monoclinic C12H14CaN2O8 (space group C2/m, no. 12) | r2SCAN+rVV10 | CB effective mass mn* within the layers: 10 m₀ | electron DOS effective mass: 9.5 m₀ | effective DOS Nc (T = 300 K): 7.4e+20 cm⁻³ | energy separation to the next conduction band: 0.11 eV | effective mass (holes): 1.9 m₀ | hole effective mass parallel to the layers: 1.4 m₀
rhombohedral Ca4MgZnIn2 intermetallic (space group R-3m, no. 166) | DFT-r2SCAN | absolute value of eQV_zz/h at the zinc nucleus: 2.11 MHz | highest-frequency Zn NQR line: 0.634 MHz | principal EFG component Vzz at the In site: 0.67 ×10²¹ V/m² | EFG asymmetry parameter η at the In site: 0.00 | absolute value of eQV_zz/h at the indium nucleus: 12.6 MHz | highest-frequency In NQR line: 2.10 MHz
monoclinic Ag2AlTi2S6 (silver aluminum titanium sulfide) (space group C2/m, no. 12) | DFT-r2SCAN | ⟨V_Bader⟩(Ag): 20.9 Å3 | ⟨V_Bader⟩(Al): 4.6 Å3 | ⟨V_Bader⟩(Ti): 9.2 Å3 | ⟨V_Bader⟩(S): 25.2 Å3
orthorhombic La3Ir3Ga intermetallic (space group Cmcm, no. 63) | DFT-r2SCAN | imaginary part of the interband dielectric function at 0.5 eV: 91 | imaginary part of the interband dielectric function at 0.75 eV: 60 | imaginary part of the interband dielectric function at 1 eV: 39 | imaginary part of the interband dielectric function at 1.25 eV: 27 | imaginary part of the interband dielectric function at 1.5 eV: 24 | imaginary part of the interband dielectric function at 2 eV: 16
monoclinic CsTlNiBr4 (cesium thallium nickel bromide) (space group P21/m, no. 11) | r2SCAN+U+rVV10 | electron mass parallel to the b-axis: 31 m₀
orthorhombic HfTe (hafnium telluride) (space group Pnma, no. 62) | DFT-r2SCAN | C_abs/V of a small sphere in water (400–700 nm): 12 μm²/μm³ | C_abs/V of a small sphere in water (700–1350 nm): 5.0 μm²/μm³
BaLaAg2Sb2 (space group P-3m1) | r2SCAN+rVV10 | bare conduction-electron plasma energy Ep: 2.36 eV | minimum Drude plasma frequency over polarization directions: 0.89 eV | lowest bulk plasmon energy: 11.58 eV | solar absorptance of an opaque sample: 59 % | T_lum (film thickness 10 nm): 25 % | spectral width of the hyperbolic regime: 0.19 eV
FrAgF6 (space group R-3m) | r2SCAN shifted to the HSE06 gap+SOC | photon energy at which the direct absorption coefficient reaches 1 μm⁻¹: 3.57 eV | computed absorption onset relative to the band gap: 0.27 eV | photon energy at which the direct absorption coefficient reaches 10 μm⁻¹: 3.57 eV | direct-transition absorption coefficient α(589 nm): 0.00 per μm | theoretical maximum power conversion efficiency of a 0.5 μm thick solar cell from direct absorption: 0.9 %
Ag2CuO2 (space group Immm) | r2SCAN+U | volume per atom: 12.9 Å^3/atom
hexagonal CePrH2Cl4 (space group P-6m2, no. 187) | r2SCAN+rVV10 | ⟨V_Bader⟩(Ce): 18.7 Å3 | ⟨V_Bader⟩(Pr): 18.3 Å3 | ⟨V_Bader⟩(H): 7.9 Å3 | ⟨V_Bader⟩(Cl): 30.4 Å3
monoclinic NiCu4Ga intermetallic (space group C2/m, no. 12) | DFT-r2SCAN | occupation n_4p per Ga atom: 2.8 | DOS-weighted average of E − EF over occupied Ga 4p states: -4.29 eV
monoclinic MoBr2Cl2 (space group C2/m, no. 12) | r2SCAN+U+rVV10 | volume per atom: 26.8 Å^3/atom
tetragonal Zr4AgIn3 intermetallic (space group I4/mmm, no. 139) | DFT-r2SCAN | ⟨V_Bader⟩(Zr): 18.0 Å3 | ⟨V_Bader⟩(Ag): 23.6 Å3 | ⟨V_Bader⟩(In): 25.1 Å3
hexagonal LiVSeS (space group P63mc, no. 186) | DFT-r2SCAN | ΔE_hull: 55 meV/atom | cohesive energy of the solid: 4.15 eV per atom | mass per unit volume: 4.29 g/cc
monoclinic Sc3CuGe3 (scandium copper germanide) (space group C2/m, no. 12) | DFT-r2SCAN | intraband plasma frequency: 1.99 eV | vF,rms: 2.49 ×10⁵ m/s | product of resistivity and mean free path: 35.2 ×10⁻¹⁶ Ω m² | plasma frequency along the direction where it is lowest: 1.63 eV | largest principal value of ωp: 2.44 eV | product of resistivity and electron mean free path along the most favourable axis: 23.9 ×10⁻¹⁶ Ω m²
tetragonal CaTiPt intermetallic (space group P4/nmm, no. 129) | DFT-r2SCAN | elastic modulus c11: 134 GPa | elastic modulus c12: 55.1 GPa | elastic modulus c13: 54.4 GPa | elastic modulus c33: 91.8 GPa | elastic modulus c44: 28.9 GPa | elastic modulus c66: 26.1 GPa
monoclinic Nd2Br3 (neodymium bromide) (space group C2/m, no. 12) | r2SCAN+rVV10 | closest Nd–Br contact distance: 2.92 Å
monoclinic Ba2AsN2 (space group C2/m, no. 12) | DFT-HSE06 | computed direct band gap: 1.26 eV
monoclinic Sr2Au2Bi3 intermetallic (space group C2/m, no. 12) | r2SCAN+rVV10 | electronic density of states N(EF) with SO coupling: 0.28 per eV per atom
rhombohedral TlMo6S8 (thallium molybdenum sulfide) (space group R-3, no. 148) | DFT-r2SCAN | ⟨V_Bader⟩(Tl): 26.8 Å3 | ⟨V_Bader⟩(Mo): 13.3 Å3 | ⟨V_Bader⟩(S): 23.4 Å3
Ag2MnAsSe4 (space group I-4) | r2SCAN+rVV10 | closest Mn–Se contact distance: 2.48 Å | closest As–Se contact distance: 2.49 Å | closest Ag–Se contact distance: 2.62 Å
Y6NiRu (space group Pmc21) | DFT-r2SCAN | occupation n_4d per Y atom: 2.0 | DOS-weighted average of E − EF over occupied Y 4d states: -1.44 eV | occupation n_3d per Ni atom: 8.9 | DOS-weighted average of E − EF over occupied Ni 3d states: -2.00 eV | occupation n_4d per Ru atom: 7.6 | DOS-weighted average of E − EF over occupied Ru 4d states: -2.07 eV
monoclinic Y2PdAg6 intermetallic (space group C2/m, no. 12) | DFT-r2SCAN | bare conduction-electron plasma energy Ep: 4.48 eV | minimum Drude plasma frequency over polarization directions: 4.11 eV | lowest bulk plasmon energy: 9.57 eV | plasmonic quality factor −ε1/ε2 at 633 nm: 0.45 | solar absorptance of an opaque sample: 40 % | T_lum (film thickness 10 nm): 35 %
monoclinic Rb2NpI4Cl2 (space group C2/m, no. 12) | r2SCAN+U | absolute value of eQV_zz/h at the iodine nucleus: 290 MHz | highest-frequency I NQR line: 83.8 MHz | principal EFG component Vzz at the Cl site: 4.87 ×10²¹ V/m² | EFG asymmetry parameter η at the Cl site: 0.42 | absolute value of eQV_zz/h at the chlorine nucleus: 9.63 MHz | highest-frequency Cl NQR line: 4.95 MHz
monoclinic Zr3Zn4Al2 intermetallic (space group C2/m, no. 12) | DFT-r2SCAN | volume per atom: 17.3 Å^3/atom
K3Fe(CN)6 (space group P21/c) | DFT-r2SCAN | AFM–PM transition temperature TN: 0.53 K | magnetic ordering temperature in the mean-field approximation: 0.86 K | paramagnetic Curie temperature θp: -0.50 K | magnon energy bandwidth: 0.54 meV | fastest spin-wave speed: 0.34 km s⁻¹ | slowest magnon speed: 0.10 km s⁻¹ [experiment: K3Fe(CN)6 (phase not stated): Néel temperature 0.129 K (3-d ordering of chain compound), Curie-Weiss temperature -57 K]
cubic Cs2ZrCl6 (cesium zirconium chloride) (space group Fm-3m, no. 225) | r2SCAN+rVV10 | closest Zr–Cl contact distance: 2.47 Å | closest Cs–Cl contact distance: 3.65 Å
triclinic Gd3NbO7 (gadolinium niobium oxide) (space group P-1, no. 2) | DFT-HSE06 | computed direct band gap: 4.33 eV
trigonal VMoP2 (vanadium molybdenum phosphide) (space group P-3m1, no. 164) | DFT-r2SCAN | spectral reflectance R(λ) at 450 nm: 47 % | spectral reflectance R(λ) at 550 nm: 53 % | spectral reflectance R(λ) at 633 nm: 55 % | spectral reflectance R(λ) at 650 nm: 55 %
HfTiPd2Cu2Al2 (space group P-4m2) | DFT-r2SCAN | electronic density of states N(EF) with SO coupling: 0.43 per eV per atom
monoclinic Ag5V12O32 (silver vanadium oxide) (space group Cm, no. 8) | r2SCAN+U | volume per atom: 12.6 Å^3/atom
rhombohedral NaLiCd2Cl6 (sodium lithium cadmium chloride) (space group R3, no. 146) | DFT-r2SCAN | volume per atom: 23.1 Å^3/atom